First-principles data

| Formula | Space group | Case | Theory | Remark | Result |
|---|---|---|---|---|---|
| Pt3Al4 | R-3m | - | PBEsol | - | DOS near E_F (about ±0.2 eV) 0.367 states/eV per atom |
| PtSn4 | Ccce | +1% uniaxial strain along [100] | rVV10 | - | DOS near E_F (about ±0.2 eV) 0.321 states/eV per atom |
| CrTiZrC | P-6m2, #187 | - | MS0 | doubtful | DOS near E_F (about ±0.2 eV) 0.684 states/eV per atom; spin polarisation of the electronic states near the Fermi level -15.28 %; maximum local spin moment 1.847 Bohr magnetons |
| TaNb4Ru5 | P2/m | at 5 GPa | r2SCAN | - | DOS near E_F (about ±0.2 eV) 0.616 states/eV per atom |
| B2 RuV | Pm-3m, #221 | P = 4 GPa | LDA | - | DOS near E_F (about ±0.2 eV) 1.625 states/eV per atom; average band velocity magnitude at E_F 3.093 10⁵ m/s |
| Ni7Hf | P-6m2, #187 | under +3.6% shear between [1-100] and [0001] | vdW-DF2 | - | DOS near E_F (about ±0.2 eV) 1.663 states/eV per atom; spin polarisation of the electronic states near the Fermi level -23.41 %; maximum local spin moment 0.146 Bohr magnetons |
| Mn2MgC | R3m, #160 | - | PBEsol+SOC | - | DOS near E_F (about ±0.2 eV) 0.645 states/eV per atom; maximum local spin moment 2.221 Bohr magnetons; highest atom-resolved orbital moment m_L in absolute value 0.025 Bohr magnetons |
| Ag2Sb2SeS5 | Cm, #8 | P = 3 GPa | r2SCAN | - | DOS near E_F (about ±0.2 eV) 0.487 states/eV per atom |
| CuIr2Zr3 | Cmmm, #65 | uniaxial strain ε = -1.5% along [001] | PBEsol | - | DOS near E_F (about ±0.2 eV) 0.653 states/eV per atom; σ (uniaxial, tension positive) -1.990 GPa |
| NiCaN | P4/mmm, #123 | uniaxial strain ε = -0.8% along [001] | r2SCAN | - | DOS near E_F (about ±0.2 eV) 0.464 states/eV per atom; average band velocity magnitude at E_F 4.902 10⁵ m/s; strain energy 1.292 meV atom⁻¹; σ (uniaxial, tension positive) -4.139 GPa |
| CoMoGe | P6_3/mmc, #194 | P = 6 GPa | vdW-DF-C09 | - | DOS near E_F (about ±0.2 eV) 1.097 states/eV per atom |
| Ag6HgGa | P4/mmm | - | LDA | - | DOS near E_F (about ±0.2 eV) 0.306 states/eV per atom |
| In2AlPdRh2Zr3 | Amm2, #38 | biaxially strained by -1% in the (001) plane | BEEF-vdW | - | DOS near E_F (about ±0.2 eV) 0.536 states/eV per atom |
| Hf2Ag5 | I4/mmm | - | r2SCAN | - | DOS near E_F (about ±0.2 eV) 0.327 states/eV per atom |
| CrTa3Zr2 | R-3m, #166 | uniaxial strain ε = +1.2% along [1-100] | PBEsol | - | DOS near E_F (about ±0.2 eV) 1.513 states/eV per atom; strain energy 1.041 meV atom⁻¹; σ (uniaxial, tension positive) 1.708 GPa |
| CaSr3Pd | I4mm | on the lattice of BaSr3Pd | PBEsol | - | DOS near E_F (about ±0.2 eV) 0.748 states/eV per atom; G_Hill 10.10 GPa; Young's modulus (Voigt–Reuss–Hill average) 24.16 GPa; C11 34.05 GPa; C12 8.38 GPa; C13 5.26 GPa |